DFT results

* Y5SnS4 (space group I4/m), (110) surface, 12.5 Å film: PBEsol theoretical band-gap energy 0.00 eV
* GaAl3P2As2(11-20) surface (space group P3m1), thickness t = 7.9 Å: r²SCAN+rVV10 ionization potential 5.81 eV
* SrMgSi4 (space group P6/mmm): LDA N(E) within ~0.4 eV of EF 0.425 states/eV per atom
* Zr2Nb2C3 (space group R3m), neutral missing Nb atom (3-fold site), 28-atom supercell, elemental reference states: PET-OMat-S (machine-learned potential) E_form 3.24 eV
* CaMgNi3O8 (space group Cm): HSE06 theoretical band-gap energy 2.60 eV
* CuSbSe (space group Pnma): MACE-MPA-0 (machine-learned potential) formation energy from the elements -0.14 eV per atom
* Mn3Co(0001) surface (space group P63/mmc), thickness t = 7.8 Å: LDA (VWN) (remark: doubtful: it includes the strain energy of another functional's geometry) specific surface energy 3.40 J m⁻²
* Hf5RuRh4, (110) thin film, ~9 Å thick, outermost Rh replaced by Cu: HSE06 N(E) within ~0.2 eV of EF 0.758 states/eV per atom
* Sr2BaCd3Pb2Te8 (space group C2/m): SevenNet-l3i5 (machine-learned potential) (remark: doubtful: the cell and its end members may not have kept one structure) mixing enthalpy with respect to P2/m SrBa2PbTe4 and P2/m SrCd2PbTe4 32.01 meV atom⁻¹
* Sc3AlO (space group Pm-3m): r2SCAN N(E) within ~0.4 eV of EF 0.653 states/eV per atom
* CsNiI3(10-10) surface (space group P63/mmc), thickness t = 20.5 Å: r²SCAN+rVV10 (remark: not the ground state) largest local magnetic moment (spin contribution) 1.433 Bohr magnetons
* MgZn2Te3(010) surface (space group Cc), thickness t = 6.6 Å: LDA (remark: doubtful: it includes the strain energy of another functional's geometry) specific surface energy 0.43 J m⁻²
* ZnAs2F12 (space group P-1): PBEsol+D3 theoretical largest Eg near the Fermi energy 3.692 eV, theoretical highest occupied to lowest unoccupied eigenvalue gap 3.692 eV
* HfTiNi2Cu2In2 (space group P-4m2), Tl substituting for In (site 1 of 2), 1 in 8: LDA N(E) within ~0.4 eV of EF 0.485 states/eV per atom
* Y3Rh2AgIn3 (space group P-62m): PET-OMAD-S (machine-learned potential) formation energy from the elements -0.67 eV per atom
* Sc3SbTe2 (space group C2/c): PBEsol formation energy from the elements -1.12 eV per atom
* RuRh4 (space group I4/m): HSE06 N(E) within ~0.2 eV of EF 0.941 states/eV per atom
* Sr2Rh5Zn5 (space group Pmmm), substitutional Eu impurity at the Sr site (next to 12 Rh and 6 Zn), substituted fraction x = 1/4: PBEsol N(E) within ~0.4 eV of EF 0.936 states/eV per atom, spin polarization near the Fermi level 34.29 %, total spin magnetic moment of the cell 6.724 Bohr magnetons, largest local magnetic moment (spin contribution) 6.630 Bohr magnetons
* Ca2SnO4 (calcium orthostannate) (space group Pbam), substitutional P impurity at the O site (4-fold site), substituted fraction x = 1/16: AM05 total spin magnetic moment of the cell 1 Bohr magnetons, largest local magnetic moment (spin contribution) 0.667 Bohr magnetons
* Mo4S5Se2Te (space group P3m1), Cl substituting for S (site 3 of 5), 1 in 15: r²SCAN+D3(BJ) (remark: doubtful: the moment doesn't fit the electron count, so bands are partly filled on this k-mesh) total spin magnetic moment of the cell 0.680 Bohr magnetons, largest local magnetic moment (spin contribution) 0.171 Bohr magnetons
* Hf4ZrSe8Te2 (space group P3m1), neutral Se vacancy (site 5 of 8), 45-atom cell, from the pure elements: rev-vdW-DF2 (remark: doubtful: it includes the strain energy of another functional's geometry) E_form 3.30 eV
* Nb3Rh (space group Pm-3n), substitutional Ni impurity at the Rh site, substituted fraction x = 1/8: HSE06 N(E) within ~0.4 eV of EF 0.598 states/eV per atom
* Nb2Pt2S7Br (space group Cm), dopants on mutually distant sites: PET-OMat-S (machine-learned potential) (remark: doubtful: it includes the strain energy of another functional's geometry) binding energy Eb of the defect pair (negative for attraction) 1.211 eV
* Ba2Ca2P2O (space group I4/mmm): HSE06 theoretical band-gap energy 1.22 eV